## Hf2TiPt9 [P-3m1], -0.75% biaxial strain in the (0001) plane
DFT-r2SCAN results
softest optical mode frequency at q = 0 (negative if unstable): 67.98 cm-1

## CGeSi8 [R3m]
DFT-r2SCAN results
ΔHf: 0.20 eV atom⁻¹